PBE predicts that the As_{Sn} defect in Ga1 Pt6 Sn1 (P4/mmm, no. 123) (1 out of 4) has an electronic density of states near the Fermi level (within about 0.4 eV) of 0.442 states/eV per atom.

PBEsol gives a (10-10)-oriented surface of C2 N1 Nb1 Zr2 (P-3m1, no. 164) (8.4 Å slab) a surface energy per unit area of 3.5 J/m².